1. NdNi2P2 in I4/mmm: DFT (PBEsol) computed band gap Eg 0.00 eV
2. La3NOS2 in C2/m, monoclinic, (100)-oriented surface, film thickness 7.8 Å: r²SCAN+D3(BJ) computed band gap Eg 1.49 eV